DFT results

[MACE-MPA-0 (machine-learned potential)] TaSbSe₅ (P2/m): E_form = -0.18 eV atom⁻¹
[PBE+SOC] WP (tungsten phosphide) (P6̄m2): E_form = -0.37 eV atom⁻¹